First-principles data

MACE-MPA-0 (machine-learned potential) run on BaSr2Ti3O9 in P3m1 finished: transverse speed of sound in a polycrystal = 3.356 km/s, elastic Debye temperature = 477.5 K
SevenNet-l3i5 (machine-learned potential) run on Mn8Ru4SiGe3 in P-43m finished: transverse speed of sound in a polycrystal = 2.055 km/s, elastic Debye temperature = 297.5 K
DFT-r2SCAN run on GeSn2Si3N8 in Pm finished: transverse speed of sound in a polycrystal = 3.851 km/s, elastic Debye temperature = 552.6 K
PBE+D4 run on AlIn3P4 in P-43m finished: transverse speed of sound in a polycrystal = 2.834 km/s, elastic Debye temperature = 326.1 K
MACE-MPA-0 (machine-learned potential) run on NaLiTa2O6 in R3 finished: transverse speed of sound in a polycrystal = 2.372 km/s, elastic Debye temperature = 338.9 K
MACE-MPA-0 (machine-learned potential) run on YGaAl2O6 in R3 finished: transverse speed of sound in a polycrystal = 4.031 km/s, elastic Debye temperature = 615.5 K
SevenNet-0 (machine-learned potential) run on MnNi3Ti2O8 in R-3m finished: transverse speed of sound in a polycrystal = 3.295 km/s, elastic Debye temperature = 495.7 K
DFT-PBEsol run on CsRbSnCl6 in F-43m finished: transverse speed of sound in a polycrystal = 1.391 km/s, elastic Debye temperature = 148.7 K
PET-OMat-S (machine-learned potential) run on Hf3CN2 in Immm finished: transverse speed of sound in a polycrystal = 3.447 km/s, elastic Debye temperature = 497.3 K
SevenNet-0 (machine-learned potential) run on Cd6Zn3HgSe2Te8 in C2 finished: transverse speed of sound in a polycrystal = 1.360 km/s, elastic Debye temperature = 142.4 K
MACE-MPA-0 (machine-learned potential) run on ReMo3Sb2S4 in Pm finished: transverse speed of sound in a polycrystal = 2.620 km/s, elastic Debye temperature = 323.9 K
DFT-PBEsol run on Cs2TeBr5Cl in I4mm finished: transverse speed of sound in a polycrystal = 1.205 km/s, elastic Debye temperature = 121.8 K